Simulation summary

Calculations on the solute In on the (110) surface of Mo [Im-3m] (unreconstructed, with the step along [1-11], on the vicinal (5 4 -1) surface with terraces 11.5 Å wide, one In per 8.1 Å of step, relative to In in place of a top-layer Mo atom in the terrace's middle) with r²SCAN+rVV10 on rescaled PBEsol geometries (remark: not checked against measurements) yield a site energy of the solute embedded in the step edge in place of one molybdenum atom of -0.14 eV, a site energy for substitution of a top-layer Mo atom at the foot of the step of 1.28 eV, a site energy of the solute adsorbed at the step, with a bulk reservoir for the extra molybdenum atom of -0.03 eV and a relative energy of the adatom-on-terrace configuration (additional Mo atom taken at the bulk energy per atom) of 0.76 eV.

With ωB97M-V//ωB97X-D3(BJ), we obtain for the gas-phase electron-impact dissociative ionization AlBr₃(CO) + e⁻ → Br⁺ + AlBr₂(CO) + 2e⁻ (remark: not checked against measurements) a thermochemical threshold E_th(0 K) of 15.98 eV.

Calculations on the fcc Rh(111) / 3.6 S atoms per nm² / fcc Rh(111) junction (listed from the bottom up, close-packed rows parallel, the two leads aligned) with DFT-PBEsol (remark: the same calculation in r2SCAN missed its lab check; an idealized interface; the parted faces rebuild) yield a lowest work of separation over all cuts of 3.72 J/m².

With RPBE//r²SCAN+rVV10, we obtain for the reaction HfCl4* → Hf vacancy + HfCl4(g) at a top Hf atom (originally bonded to 6 F) on HfF₄ (amorphous) (surface area of 1.39 nm² per cell) (remark: not checked against measurements; a state may be metastable; one site of one small amorphous model) an etch product desorption energy of -0.55 eV.